According to r2SCAN+rVV10//rev-vdW-DF2, the reaction Ru(C6H6)(chd)* → Ru(C6H6)* + chd* on Ru(0001) precovered with 3.8 NH per nm² (1.59 nm² cell, chd: 1,3-cyclohexadiene) (remark: the same calculation in rev-vdW-DF2 missed its lab check on clean surfaces' barriers; the clean surface's value is doubtful; only an estimate, as no saddle converged; it binds differently on the clean surface) has an energy of the transition state less that on the clean surface, both relative to the gas of 3.26 eV.
According to transition-state theory on HSE06-D3(BJ)//r2SCAN+rVV10, the reaction CH3* + H* → CH4(g) (recombinative desorption) at neighbouring atoms of two dimers in one row (Ge-CH3 and Ge-H) on clean Ge(001)-(2×1) apart from the reaction site (lateral cell area of 2.56 nm²) (remark: r2SCAN+rVV10 missed its lab check on barriers) has a log10 of the rate constant of crossing the barrier in s⁻¹ (300 °C) of -10.3, a log10 of the rate constant of crossing the barrier in s⁻¹ (400 °C) of -6.8 and a log10 of the rate constant of crossing the barrier in s⁻¹ (500 °C) of -4.2.